Compound & Space group & System & Functional & Result \\
\hline
InGa3Se2S2 & P3m1 & - & PBE+D3(BJ) & a 3.747 Å; unit cell dimension c 15.91 Å; crystal density 4.688 g/cm^3; mean distance to the closest neighbouring atom 2.452 Å; shortest S–neighbor distance in the first coordination shell 2.392 Å; longest center-to-vertex distance in the S coordination polyhedron 2.505 Å \\
HfTiC2 & R-3m & -2.25% biaxial strain in the (0001) plane, other dimensions held & PBE & density of electronic states g(E) within roughly 0.2 eV on either side of the Fermi level 0.147 states/eV per atom; strain energy E$_{s}$ 23.14 meV/atom; mean biaxial stress (tension positive) -14.73 GPa \\
Fe$_{2}$InP & P2$_{1}$, no. 4 & biaxially strained by -1.6% in the (100) plane & PBEsol & density of electronic states g(E) within roughly 0.2 eV on either side of the Fermi level 0.713 states/eV per atom; spin polarization around the Fermi energy -62.39 %; highest spin moment of any atom 1.430 μ_B; strain energy E$_{s}$ 3.625 meV/atom; mean biaxial stress (tension positive) -2.682 GPa \\
Au$_{3}$TaSe$_{2}$Te$_{2}$ & Cmm2, no. 35 & - & PBE+SOC & hole effective mass (harmonic mean over directions) 0.286 m0 \\
HfRuNiSi$_{2}$ & I$\bar{4}$m2, no. 119 & - & PBEsol & average volume per atom 14.1 A^3/atom \\
ZrBeSi & P63/mmc & -0.75% biaxial strain in the (10-10) plane & WC & average volume per atom 14.1 A^3/atom \\
InAlO3 & R3c & +0.75% biaxial strain in the (0001) plane & SevenNet-0 (machine-learned potential) & average volume per atom 10.7 A^3/atom \\
MnPtNi$_{6}$ & Fm$\bar{3}$m, no. 225 & under uniaxial strain of +2.25% in the [001] direction & PET-OMat-S (machine-learned potential) & strain energy E$_{s}$ 2.809 meV/atom; axial stress under uniaxial loading (tensile positive) 3.488 GPa \\